Calculated properties

Within r2SCAN+rVV10 on rescaled PBEsol geometries, the silicon impurity atom on the (111) facet of Co (Fm-3m) (unreconstructed, with the B step (close-packed, with a triangular microfacet), on the vicinal (332) surface with terraces 11.3 Å wide, one Si per 7.3 Å of step, with Si in place of a top-layer Co atom in the terrace's middle) is found to have a Si site moment, m(Si) of 0.1 Bohr magnetons.